Computed values

B2 PdCu, at 20 GPa by DFT (PBEsol) (remark: doubtful) => density of states within about 0.2 eV of the Fermi energy 0.660 states/eV per atom
Cu3Sn in P63/mmc, hexagonal, on the lattice of Ni3Sn by DFT-LDA => density of states within about 0.2 eV of the Fermi energy 0.232 states/eV per atom
Ga3PN2 in I-4m2, tetragonal by DFT (PBEsol) (remark: doubtful) => density of states within about 0.2 eV of the Fermi energy 0.021 states/eV per atom
Ti2NbCN2 in I4/mmm, tetragonal by DFT (PBE) => density of states within about 0.2 eV of the Fermi energy 0.360 states/eV per atom
TiAgAl2 in P-6m2 by vdW-DF2 => density of states within about 0.2 eV of the Fermi energy 0.486 states/eV per atom, avg. Fermi velocity v_F 3.745 10⁵ m/s
ZrHfNb2N4 in P-6m2, hexagonal by r2SCAN meta-GGA => density of states within about 0.2 eV of the Fermi energy 0.363 states/eV per atom, Voigt–Reuss–Hill shear modulus 171.5 GPa, Young's modulus (Voigt–Reuss–Hill average) 431.0 GPa, elastic modulus C11 548.7 GPa, elastic modulus C12 181.1 GPa, elastic modulus C13 149.7 GPa
AlB2-type TiB2 in P6/mmm, +1% biaxial strain in the (0001) plane by r2SCAN meta-GGA => density of states within about 0.2 eV of the Fermi energy 0.128 states/eV per atom, free-carrier plasma energy averaged over all directions 3.549 eV, bare c-axis plasma frequency ω_p,c 3.323 eV, mean ρ_0 × λ over crystal directions 23.89 10⁻¹⁶ Ω m², basal-plane ρλ 22.05 10⁻¹⁶ Ω m², ρ_0λ along c 28.69 10⁻¹⁶ Ω m²
LaAg in Pm-3m, cubic, on the lattice of LaZn by DFT (PBE) => density of states within about 0.2 eV of the Fermi energy 1.071 states/eV per atom, avg. Fermi velocity v_F 4.648 10⁵ m/s